First-principles data

Formula  System  Functional  Remark  Result
NH2/NH-terminated amorphous Si3N4 (4.3 NH2/nm², 4.3 NH/nm²)  tricarbonyl(trimethylenemethane)ruthenium adsorbed on a full inhibitor layer of CF3COOH (bound by CF3COOH + NH2* → C2O2F3* + NH3; 3.4 per nm²), less one molecule per cell,, 1.16 nm² cell  transition-state theory on ωB97M-V//r2SCAN+rVV10  not checked against measurements; one patch of a glass that a learned potential made; the slab has a lower form; with estimated vibrations  Arrhenius activation energy of molecular desorption at 250 °C 0.67 eV; log10(k_des/s⁻¹) for molecular desorption at 150 °C 9.5; log10(k_des/s⁻¹) for molecular desorption at 250 °C 11.1; log10(k_des/s⁻¹) for molecular desorption at 350 °C 12.1
methylated amorphous SiO2 (a model of SiOCH), with 2.8 Si-CH3 and 1.4 OH per nm²  tris(tert-butoxy)(hydroxy)silane adsorbed, 1.45 nm² cell  transition-state theory on ωB97M-V//r2SCAN+rVV10  not checked against measurements; one patch of a glass that a learned potential made; the slab may have a lower form  Arrhenius activation energy of molecular desorption at 250 °C 1.04 eV; log10(k_des/s⁻¹) for molecular desorption at 150 °C 7.5; log10(k_des/s⁻¹) for molecular desorption at 250 °C 9.9; log10(k_des/s⁻¹) for molecular desorption at 350 °C 11.5; log10(k_des/s⁻¹) for molecular desorption at 450 °C 12.6
bare Ru(0001)  (cyclopentadienyl)tris(dimethylamido)hafnium adsorbed on a full inhibitor layer of acetylacetone (enol) (bound by Hacac → C5H7O2* + ½ H2; 2.5 per nm²), 1.57 nm² cell  transition-state theory on optB88-vdW//r2SCAN+rVV10  not checked against measurements; with estimated vibrations  Arrhenius activation energy of molecular desorption at 250 °C 1.10 eV; log10(k_des/s⁻¹) for molecular desorption at 150 °C 6.0; log10(k_des/s⁻¹) for molecular desorption at 250 °C 8.5; log10(k_des/s⁻¹) for molecular desorption at 350 °C 10.2
bare amorphous HfO2  MoCl5 adsorbed on a full inhibitor layer of aniline (bound by aniline → C6H6N* + H*; 1.7 per nm²), less one molecule per cell,, 1.19 nm² cell  transition-state theory on HSE06-D3(BJ)//r2SCAN+rVV10  not checked against measurements; one patch of a glass that a learned potential made; the reference layer relaxed to a lower form; with estimated vibrations  Arrhenius activation energy of molecular desorption at 400 °C 3.57 eV; log10(k_des/s⁻¹) for molecular desorption at 250 °C -17.6; log10(k_des/s⁻¹) for molecular desorption at 400 °C -9.9; log10(k_des/s⁻¹) for molecular desorption at 550 °C -5.1
bare W(110)  HfI4 adsorbed on a full inhibitor layer of butanethiol (bound by BuSH → C4H9* + S* + ½ H2; 2.7 per nm²), 1.48 nm² cell  transition-state theory on r2SCAN+rVV10  not checked against measurements; with estimated vibrations  Arrhenius activation energy of molecular desorption at 250 °C 0.61 eV; log10 of the pre-exponential factor for molecular desorption in s⁻¹ at 250 °C 18.0; log10(k_des/s⁻¹) for molecular desorption at 150 °C 10.7; log10(k_des/s⁻¹) for molecular desorption at 250 °C 12.1; log10(k_des/s⁻¹) for molecular desorption at 350 °C 13.1
bare amorphous Al2O3  RuO4 adsorbed, 1.11 nm² cell  transition-state theory on optB88-vdW//r2SCAN+rVV10  not checked against measurements; one patch of a glass that a learned potential made  Arrhenius activation energy of molecular desorption at 250 °C 1.34 eV; log10(k_des/s⁻¹) for molecular desorption at 150 °C 1.5; log10(k_des/s⁻¹) for molecular desorption at 250 °C 4.6; log10(k_des/s⁻¹) for molecular desorption at 350 °C 6.7; log10(k_des/s⁻¹) for molecular desorption at 450 °C 8.1
bare Cu(111)  1-hexyne adsorbed, 0.88 nm² cell  transition-state theory on optB88-vdW//r2SCAN+rVV10  not checked against measurements  Arrhenius activation energy of molecular desorption at 250 °C 1.45 eV; log10(k_des/s⁻¹) for molecular desorption at 150 °C 1.6; log10(k_des/s⁻¹) for molecular desorption at 250 °C 5.0; log10(k_des/s⁻¹) for molecular desorption at 350 °C 7.2; log10(k_des/s⁻¹) for molecular desorption at 450 °C 8.8
bare Mo(110)  tetraisopropoxohafnium adsorbed, 1.54 nm² cell  transition-state theory on optB88-vdW//r2SCAN+rVV10  not checked against measurements  Arrhenius activation energy of molecular desorption at 250 °C 3.38 eV; log10(k_des/s⁻¹) for molecular desorption at 150 °C -17.7; log10(k_des/s⁻¹) for molecular desorption at 250 °C -10.0; log10(k_des/s⁻¹) for molecular desorption at 350 °C -4.8; log10(k_des/s⁻¹) for molecular desorption at 450 °C -1.1
amorphous TiO2 with 4.1 OH per 100 Å² of surface  MoO2Cl2 adsorbed on a full inhibitor layer of butylphosphonic acid (bound by BuPO3H2 + OH* → PC4H10O3* + H2O; 3.4 per nm²), 1.46 nm² cell  transition-state theory on optB88-vdW//r2SCAN+rVV10  not checked against measurements; one patch of a glass that a learned potential made; with estimated vibrations  Arrhenius activation energy of molecular desorption at 400 °C 0.68 eV; log10(k_des/s⁻¹) for molecular desorption at 250 °C 11.3; log10(k_des/s⁻¹) for molecular desorption at 400 °C 12.8
clean TiN(100)  Mo(C6H6)2 adsorbed on a full inhibitor layer of butanethiol (bound by BuSH → C4H9S* + ½ H2; 5.6 per nm²), less one molecule per cell,, 1.78 nm² cell  transition-state theory on rev-vdW-DF2//r2SCAN+rVV10  not checked against measurements; a structure isn't fully relaxed; the reference layer relaxed to a lower form; with estimated vibrations  Arrhenius activation energy of molecular desorption at 250 °C 0.41 eV; log10(k_des/s⁻¹) for molecular desorption at 150 °C 11.5; log10(k_des/s⁻¹) for molecular desorption at 250 °C 12.5; log10(k_des/s⁻¹) for molecular desorption at 350 °C 13.1
hydroxylated monoclinic ZrO2(-111), with 4.5 bridging OH per nm²  bis(ethylcyclopentadienyl)ruthenium adsorbed on a full inhibitor layer of butylphosphonic acid (bound by BuPO3H2 + OH* → PC4H10O3* + H2O; 4.5 per nm²), 1.33 nm² cell  transition-state theory on optB88-vdW//r2SCAN+rVV10  not checked against measurements; the reference layer relaxed to a lower form; with estimated vibrations  Arrhenius activation energy of molecular desorption at 250 °C 0.98 eV; log10(k_des/s⁻¹) for molecular desorption at 150 °C 6.6; log10(k_des/s⁻¹) for molecular desorption at 250 °C 8.8; log10(k_des/s⁻¹) for molecular desorption at 350 °C 10.3